DFT results

| formula | space group | case | functional | remark | result |
|---|---|---|---|---|---|
| Al2GeSe | #122 | (110) surface plane, 8.1 Å thin film | HSE06 | - | ionization energy 5.35 eV |
| Sr2OI2 | #72 | Te incorporated on the I sublattice (Te_{I}), site fraction 1/12 | r2SCAN | - | substitution energy 2.19 eV |
| W2O3I4 | #12 | 2D sheet, 2 ML | SCAN+rVV10 | - | cleavage energy 0.23 J/m2 |
| ScGaAl | #62 | - | PET-MAD-S 1.6 (machine-learned potential) | - | volume 17.9 Å³/atom |
| Mn4Fe7RhSi4 | P-43m | - | PBEsol | - | energy of formation -0.41 eV/atom |
| Zr3Ni2PdAl3 | #189 | - | PBEsol+DMFT | - | largest lasting moment of a d shell in the paramagnet 0.058 μB; largest instantaneous moment of a d shell 1.057 μB; mass enhancement of the quasiparticles 1.086 |
| V3Mo2Al | #123 | - | PBEsol | - | volume 14.1 Å³/atom |
| MnCoAl | #129 | - | N12 | - | density of states within about 0.4 eV of the Fermi level 0.964 states/eV per atom; spin polarisation near the Fermi level -30.42 %; largest spin moment on one atom 1.271 μB |
| TaPt6Al | #123 | Si incorporated on the Al sublattice (Si_{Al}), site fraction 1/4 | mBEEF | - | density of states within about 0.4 eV of the Fermi level 0.355 states/eV per atom |
| ordered K0.75Rb0.25Cl2F | #139 | - | HSE06 | - | mean electron mass 0.62 m_e |
| Cu2SiSe3 | #44 | neutral Se antisite on the Cu site (Se_{Cu}), supercell size: 30 atoms | HSE06 | - | density of states within about 0.4 eV of the Fermi level 0.205 states/eV per atom |
| WC-type niobium(III) nitride | #187 | Pt incorporated on the Nb sublattice (Pt_{Nb}), site fraction 1/18 | r2SCAN | - | lattice constant a 2.961 Å; lattice constant c 2.875 Å; mean distance from the doped site to its 6 nearest neighbours 2.411 Å; change in volume per atom 0.487 % |
| Cs2PbF2Cl2 | #139 | (100) surface plane, 7.3 Å thin film | N12-SX | - | ionization energy 5.69 eV |
| NbVSi | #62 | - | r2SCAN | - | lattice constant a 6.534 Å; lattice constant b 3.397 Å; lattice constant c 7.917 Å; density 6.498 g/cm³; mean distance to the nearest neighbour 2.494 Å; shortest distance between two atoms 2.440 Å |
| Cd2HgO3 | #166 | (11-20) surface plane, 3.4 Å thin film | HISS+SOC | - | calculated band gap 3.31 eV |
| ordered In0.2Al0.8As0.2P0.8 | #44 | - | r2SCAN | - | energy of formation -0.65 eV/atom |
| Ti2Pd3 | #63 | (110) surface plane, 13.3 Å thin film | SevenNet-0 (machine-learned potential) | - | surface energy 1.29 J/m2 |
| Zr4CuAu3AlGa3 | #160 | - | MACE-MPA-0 (machine-learned potential) | - | bulk modulus 105 GPa |
| FrPbF3 | #161 | neutral F-site vacancy (V_{F}), supercell size: 30 atoms | r2SCAN | - | net spin moment of the cell 1.001 μB; largest spin moment on one atom 0.242 μB |
| Zn2GeSiN4 | I-42m | neutral Si-on-Ge antisite, 40-atom cell | B1WC | - | calculated widest gap near the Fermi level 3.214 eV; calculated gap between filled and empty levels 3.214 eV |
| Mo3Co3Al2 | #155 | Pb incorporated on the Al sublattice (Pb_{Al}), site fraction 1/8 | PBEsol | - | density of states within about 0.4 eV of the Fermi level 0.920 states/eV per atom |
| VSn2TaTe8 | #10 | - | rev-vdW-DF2 | - | net moment 0.07 μB/atom |
| ordered CdSe0.5Te0.5 | #8 | (010) surface plane, 4.5 Å thin film | HSE06 | - | calculated band gap 2.99 eV |
| Al8N7P | #8 | - | DD-r2SCANH | - | calculated widest gap near the Fermi level 2.131 eV; calculated gap between filled and empty levels 2.131 eV |
| Ca2Cu3 | #164 | - | PET-MAD-S 1.6 (machine-learned potential) | - | lowest optical phonon at the zone centre (negative if imaginary) 88.04 cm⁻¹ |
| Zr8NO2 | #164 | (10-10) surface plane, 5.8 Å thin film | HSE03 | - | density of states within about 0.2 eV of the Fermi level 0.899 states/eV per atom |
| ordered Mg0.5Cd0.5Se0.5Te0.5 | #9 | (010) surface plane, 4.4 Å thin film | TM | doubtful: it includes the strain energy of another functional's geometry | surface energy 0.33 J/m2 |
| Ni2SnSb | Pmmn | (100) surface, 11.9 Å film | r2SCAN+rVV10 | - | density of states within about 0.2 eV of the Fermi level 0.564 states/eV per atom |
| Ca2RuIrSn4 | #38 | - | r2SCAN+SOC | - | density of states within about 0.4 eV of the Fermi level 0.431 states/eV per atom |
| Fr2AgSbCl6 | Fm-3m | neutral Cl interstitial, 30-atom cell, from the pure elements | PBEsol | - | defect formation energy 1.46 eV |
| CoNiP | #129 | - | PET-OMat-S (machine-learned potential) | - | volume 10.9 Å³/atom |
| Ta4NbCN4 | #156 | Mo incorporated on the Nb sublattice (Mo_{Nb}), site fraction 1/4 | PET-OMAD-S (machine-learned potential) | - | substitution energy 0.50 eV |